DFT results

Pr4Mn8GeSi3C4 [Pm], (40-1) surface by DFT-r2SCAN => surface energy σ 1.74 J/m2
Heusler Co2ZrSn, double counting: fixed, bands: pbesol, kelvin: 600 by PBEsol+DMFT at 600 K with a fixed double counting => smaller of the magnetic-ion shares of the valence and conduction band edge states in DMFT, taken as 0 when no gap exists or a wide band sets it 0.00 %
ZrSn2O4 [P21/c] by r²SCAN+rVV10 => cell volume per atom 16.6 Å³ per atom
NiSbO3 [R-3], start: HSE06 by spin-polarised G0W0@HSE06 => E(lowest unoccupied d) − E_CBM (G₀W₀/HSE06) 2.33 eV
Co2Be [Pnma], (001) surface by DFT-r2SCAN (remark: perhaps lowered by a distortion) => surface energy σ 2.23 J/m2
BaCoZnAs2 [I-4m2] by DFT-r2SCAN => compression modulus 55 GPa
antimony (Sb) [Imma], (011) surface by r²SCAN+D4 => surface energy σ 0.28 J/m2
ZnW2O5 [P1] by DFT-r2SCAN => magnetization M 0.00 μB per atom